formula	symmetry	functional	result
UNpFeIr	No. 216	DFT (r2SCAN)	sizes of spin moments (with spin-orbit coupling, U) 1.20 μB; sizes of spin moments (with spin-orbit coupling, Np) 2.87 μB; sizes of spin moments (with spin-orbit coupling, Fe) 2.63 μB; sizes of spin moments (with spin-orbit coupling, Ir) 0.23 μB; net spin moment (with spin-orbit coupling) 1.95 μB per formula unit
LaBi3Cr4O12	No. 6	r2SCAN+U	sizes of spin moments (with spin-orbit coupling, Cr) 2.39 μB
Cr2WF8	No. 2	r2SCAN+U	sizes of spin moments (with spin-orbit coupling, Cr) 3.13 μB; sizes of spin moments (with spin-orbit coupling, W) 0.88 μB
Li2MnSnO4	No. 119	r2SCAN+U	sizes of spin moments (with spin-orbit coupling, Mn) 4.17 μB